Simulation summary

When CuAu-ordered Ga2SbAs (space group P-4m2) is calculated with LDA, the bulk modulus is 61 GPa.
When Na2SeO (space group P31m) is calculated with MACE-MPA-0 (machine-learned potential), the bulk modulus is 19 GPa.